Computed values

Task: estimate the r2SCAN+rVV10 result for TaSn2Se6 (#12).
Answer: mean Bader charge (Sn) 1.30 e, mean Bader charge (Ta) 1.90 e and mean Bader charge (Se) -0.75 e

Q: What does r²SCAN give for PdZrGe (#62)?
A: The mean Bader charge (Zr) is 1.60 e, the mean Bader charge (Pd) is -0.79 e and the mean Bader charge (Ge) is -0.81 e.

Task: estimate the r²SCAN result for Al10Sr7 (#166).
Answer: mean Bader charge (Sr) 1.21 e and mean Bader charge (Al) -0.85 e

Task: estimate the r²SCAN result for ordered Mg0.5Zn0.5Pd7 (#123).
Answer: mean Bader charge (Mg) 1.62 e, mean Bader charge (Pd) -0.16 e and mean Bader charge (Zn) 0.59 e

Task: estimate the r2SCAN+rVV10 result for BiTl2KI6 (#146).
Answer: mean Bader charge (K) 0.83 e, mean Bader charge (Tl) 0.62 e, mean Bader charge (Bi) 1.23 e and mean Bader charge (I) -0.55 e

Q: What does r²SCAN give for coldwellite (Ag2Pd3S)?
A: The mean Bader charge (Pd) is 0.05 e, the mean Bader charge (Ag) is 0.13 e and the mean Bader charge (S) is -0.43 e.

Q: What does r²SCAN give for Ga8InMg3 (#156)?
A: The mean Bader charge (Mg) is 1.44 e, the mean Bader charge (In) is -0.06 e and the mean Bader charge (Ga) is -0.53 e.

Task: estimate the r²SCAN result for Au5Pd6As (#71).
Answer: mean Bader charge (Pd) 0.05 e, mean Bader charge (Au) -0.12 e and mean Bader charge (As) 0.30 e

Q: What does r2SCAN+U give for Li2NpSnBr8 (P-1)?
A: The mean Bader charge (Li) is 0.90 e, the mean Bader charge (Np) is 2.17 e, the mean Bader charge (Sn) is 1.23 e and the mean Bader charge (Br) is -0.65 e.

Q: What does r2SCAN+rVV10 give for YCeLiS4 (#74)?
A: The mean Bader charge (Li) is 0.91 e, the mean Bader charge (Ce) is 1.98 e, the mean Bader charge (Y) is 2.02 e and the mean Bader charge (S) is -1.23 e.

Task: estimate the r2SCAN+rVV10 result for ordered MgI1.5Br0.5 (#12).
Answer: mean Bader charge (Mg) 1.69 e, mean Bader charge (I) -0.83 e and mean Bader charge (Br) -0.88 e

Q: What does r²SCAN give for AuNiCa2N (#123)?
A: The mean Bader charge (Ca) is 1.40 e, the mean Bader charge (Ni) is 0.07 e, the mean Bader charge (Au) is -1.31 e and the mean Bader charge (N) is -1.56 e.

Q: What does r²SCAN give for Mg2GaAl2 (Cmmm)?
A: The mean Bader charge (Mg) is 1.50 e, the mean Bader charge (Ga) is -1.48 e and the mean Bader charge (Al) is -0.76 e.

Task: estimate the r²SCAN result for Ir7Mg4Si6 (#229).
Answer: mean Bader charge (Mg) 1.67 e, mean Bader charge (Ir) -1.39 e and mean Bader charge (Si) 0.51 e

Task: estimate the r2SCAN+rVV10 result for Tl3Ce2YS6 (C2/m).
Answer: mean Bader charge (Tl) 0.60 e, mean Bader charge (Ce) 1.87 e, mean Bader charge (Y) 2.02 e and mean Bader charge (S) -1.26 e

Q: What does r2SCAN+U give for Mn3Na2Cl8 (#166)?
A: The mean Bader charge (Na) is 0.89 e, the mean Bader charge (Mn) is 1.46 e and the mean Bader charge (Cl) is -0.77 e.